Computed values

* In2PAs (space group P-4m2), +1.6% biaxial strain in the (110) plane: PBEsol E_strained − E_unstrained 2.808 meV atom⁻¹, mean biaxial stress (tension positive) 1.163 GPa
* InGa3PAs3 (space group #25), uniaxial [010] strain of -1.5%: PET-OMAD-S (machine-learned potential) E_strained − E_unstrained 1.527 meV atom⁻¹, uniaxial stress (+ tensile, − compressive) -1.423 GPa
* β-quartz SiO2, biaxially strained by +1% in the (10-10) plane: PBEsol E_strained − E_unstrained 1.656 meV atom⁻¹, mean biaxial stress (tension positive) 2.062 GPa
* Cu2In2SSe3 (space group C2), +4.5% biaxial strain in the (100) plane, other dimensions held: LDA (remark: doubtful) E_strained − E_unstrained 38.50 meV atom⁻¹
* TaTi3Si3Ge (space group #25), biaxially strained by +1.2% in the (001) plane: MACE-MPA-0 (machine-learned potential) E_strained − E_unstrained 1.571 meV atom⁻¹, mean biaxial stress (tension positive) 1.314 GPa
* CdHg2Zn3O6 (space group Cm), -1.5% biaxial strain in the (100) plane: PET-OMat-S (machine-learned potential) E_strained − E_unstrained 2.229 meV atom⁻¹, mean biaxial stress (tension positive) -1.576 GPa
* rocksalt ZnO (space group #225), biaxially strained by -0.5% in the (001) plane: HSE06 (remark: doubtful: it includes the strain energy of another functional's geometry) E_strained − E_unstrained 0.496 meV atom⁻¹
* Zn2SnSiO6 (space group #146), +3% (11-20) biaxial strain, out-of-plane dimension fixed: rigid-ion Morse (force field) E_strained − E_unstrained 25.31 meV atom⁻¹, mean biaxial stress (tension positive) 12.45 GPa
* Sn3GeSi3 (space group #8), +0.75% [001]/[010] shear strain: PET-OMAD-S (machine-learned potential) E_strained − E_unstrained 0.137 meV atom⁻¹, σ_shear 0.223 GPa
* zincblende GaN (space group #216), +2.4% [001] uniaxial strain, lateral dimensions fixed: GFN1-xTB (tight binding) E_strained − E_unstrained 3.365 meV atom⁻¹, uniaxial stress (+ tensile, − compressive) 3.424 GPa
* Zn2SSe (space group #156), biaxially strained by -1.5% in the (0001) plane: LDA E_strained − E_unstrained 4.751 meV atom⁻¹, mean biaxial stress (tension positive) -2.411 GPa
* willemite-II Si3N4 (space group I-43d), +2% biaxial strain in the (001) plane: r²SCAN+rVV10 E_strained − E_unstrained 9.532 meV atom⁻¹, mean biaxial stress (tension positive) 8.043 GPa
* WO3 (space group P4/nmm), -4.5% biaxial strain in the (110) plane: PBE E_strained − E_unstrained 98.61 meV atom⁻¹, mean biaxial stress (tension positive) -27.89 GPa
* RuCo2NiSi8 (ruthenium cobalt nickel silicide) (space group #12), biaxially strained by +0.5% in the (010) plane: PBE E_strained − E_unstrained 0.504 meV atom⁻¹, mean biaxial stress (tension positive) 1.115 GPa
* A-type Y2O3 (space group P-3m1), +3% shear strain between [11-20] and [0001]: SevenNet-l3i5 (machine-learned potential) E_strained − E_unstrained 2.817 meV atom⁻¹, σ_shear 2.160 GPa
* Fe-Co-Pt-Ni compound Fe3CoPt3Ni5 (space group #25), +3% (001) biaxial strain, out-of-plane dimension fixed: EAM (force field) E_strained − E_unstrained 23.07 meV atom⁻¹, mean biaxial stress (tension positive) 9.836 GPa
* Ge3N4 (space group P31c), +2% biaxial strain in the (0001) plane: PET-OMat-S (machine-learned potential) E_strained − E_unstrained 10.51 meV atom⁻¹, mean biaxial stress (tension positive) 6.492 GPa
* Cu2Sb2Se5, sheet, +1% biaxial strain in its plane: SevenNet-0 (machine-learned potential) E_strained − E_unstrained 1.112 meV atom⁻¹, avg. in-plane σ2D (tension > 0) 1.192 N/m
* Ti3VO8 (space group Cm), -1.5% biaxial strain in the (001) plane, other dimensions held: MACE-MPA-0 (machine-learned potential) E_strained − E_unstrained 6.558 meV atom⁻¹, mean biaxial stress (tension positive) -5.911 GPa
* Ga3AlN4 (gallium aluminum nitride) (space group #8), uniaxial [001] strain of -3%: GFN1-xTB (tight binding) E_strained − E_unstrained 5.275 meV atom⁻¹, uniaxial stress (+ tensile, − compressive) -4.370 GPa
* Sb2Se2Te (space group #160), +3% (0001) biaxial strain, out-of-plane dimension fixed: PBE+D3(BJ) E_strained − E_unstrained 16.49 meV atom⁻¹, mean biaxial stress (tension positive) 2.999 GPa
* MoS2, sheet, +1.5% biaxial strain in its plane: rev-vdW-DF2 E_strained − E_unstrained 6.927 meV atom⁻¹, avg. in-plane σ2D (tension > 0) 2.471 N/m
* Cu-Zn compound Cu5Zn (space group #164), biaxially strained by -2.4% in the (11-20) plane: MACE-MPA-0 (machine-learned potential) E_strained − E_unstrained 9.718 meV atom⁻¹, mean biaxial stress (tension positive) -5.276 GPa
* InSbSeTe2 (space group R3m), +1.5% uniaxial strain along [1-100], other dimensions held: PET-OMat-S+D3(BJ) (machine-learned potential) E_strained − E_unstrained 1.270 meV atom⁻¹, uniaxial stress (+ tensile, − compressive) 0.949 GPa